Simulation summary

reaction Cu(C2H4)* → Cu* + C2H4* on Al-terminated θ-CuAl2(001) by harmonic transition-state theory on rev-vdW-DF2 (remark: this method missed its lab check on barriers; the surface itself rearranges) => log10 of the backward rate constant in site⁻¹ s⁻¹ at 300 °C and unit coverages 10.0
otherwise H-terminated Si(001)-(2×1) with rebonded SB steps, reaction BH3(g) → BH2* + H* (dissociative adsorption) at the two atoms of the upper terrace's last dimer (bare Si and bare Si), 4.73 nm² cell by HSE06-D3(BJ)//r²SCAN+rVV10 with a ωB97M-V cluster correction (remark: r2SCAN+rVV10 missed its lab check on barriers) => activation energy with respect to the adsorbed reactant 0.01 eV, saddle-point energy relative to the separated reactants -2.10 eV, reverse barrier 0.05 eV
CCHCHCHC(a) → CHCHC(a) + CHC(a) at the Si-terminated Mo3Si(110) surface by rev-vdW-DF2 => length of the breaking C-C bond at the TS 2.14 Å, magnitude of the TS imaginary frequency with the slab atoms held fixed 322 cm-1, net Bader charge of the adsorbate at the transition state -3.22 e, change in forward activation energy on including zero-point energy -0.09 eV
Sc-substituted polar orthorhombic ZrO2 with Sc on 6.25% of cation sites and 1.56% of the O sites vacant to compensate it, (001) film at -2% biaxial strain, one quasi-random Zr30Sc2O63 cell, uniform polarization reversal through the tetragonal structure by DFT-LDA (remark: the same calculation in r2SCAN+rVV10 missed its lab check; real films switch at far lower fields) => intrinsic coercive field from the maximum slope of the switching path, forward 10.0 MV/cm, intrinsic coercive field from the maximum slope of the switching path, backward 10.1 MV/cm
gaseous WF3Cl, name: chlorotrifluorotungsten by r²SCAN-D4//ωB97X-D3(BJ) (remark: not checked against measurements) => vertical electron detachment energy of the anion 2.38 eV
cubic diamond (carbon), Au at a substitutional site (AuC), neutral, 3 unpaired electrons by PBEsol (partly with r²SCAN force constants) + T-matrix and Boltzmann transport (remark: the same calculation in r2SCAN missed its lab check; leaves out scattering by the defect's spin or reorientation; rough, as it's largely extrapolated to long waves; from a small supercell, whose images affect the defect strongly) => lattice thermal conductivity κ_L (300 K, 1e21 defects/cm³) 86.4 W m⁻¹ K⁻¹
free-standing (011) slab of polar orthorhombic (Pca21) Hf0.5Zr0.5O2 with 6 cation layers, polar axis c, Hf and Zr in alternate planes, with 1 × (F⁻ added on the positive face and O replaced by F on the negative face) per 37 Å² cell by one-shot HSE06 on r²SCAN+rVV10 orbitals and geometries (remark: not checked against measurements) => specific surface energy (mean of both faces, relative to the crystal and free HF and H2O at 0 K) 0.87 J m⁻², relative energy (references: monoclinic P21/c bulk, free HF and free H2O, 0 K) 406.3 meV per cation, polymorph energy of the bulk from which the slab was cut, measured from the monoclinic (P21/c) bulk 66.1 meV per cation, surface charge-pair formation energy E_f with respect to the clean film (per pair, HF in, H2O out, favorable if negative) -4.011 eV, ionisation energy minus that of the adsorbate-free film (taken from the bulk valence band edge, mean of both sides) 0.70 eV
RhH(CO)2 adsorbed on RhAl(110) exposing both Al and Rh atoms by rev-vdW-DF2 => minimum bond length from adsorbed-species rhodium to surface aluminum 2.39 Å, shortest bond from adsorbate Rh to surface Rh 2.77 Å, minimum bond length from adsorbed-species carbon to surface rhodium 2.15 Å, minimum bond length from adsorbed-species hydrogen to surface rhodium 1.76 Å, maximum Rh–C bond distance in the adsorbate 1.98 Å, maximum C–O bond distance in the adsorbate 1.17 Å